CCSD(T) with measured sublimation enthalpies gives the reaction 3/2 Zn(C2H5)2(g) + RuOF4(g) → Ru(s) + 3/2 ZnF2(g) + 1/2 CF2O(g) + 5/2 C2H6(g) + 1/2 CO(g) a ΔH_rxn(298 K) of -6.87 eV.

CCSD(T) with measured sublimation enthalpies gives the reaction Mo(N(CH3)2)4(g) + 8/3 AlH3(N(CH3)3)(g) → Mo(s) + 8/3 AlH2(N(CH3)2)(g) + 8/3 N(CH3)3(g) + HN(CH3)2(g) + 1/2 H2(g) + 1/6 N2(g) + 2/3 CH4(g) a ΔH_rxn(298 K) of -1.26 eV.